DFT results

compound	space group	method	volume [Å³ per atom]
Ca3SeO6	R-3	hybrid DFT (HSE06)	12.1
monoclinic GaIn2	C2/m	SG4	22.8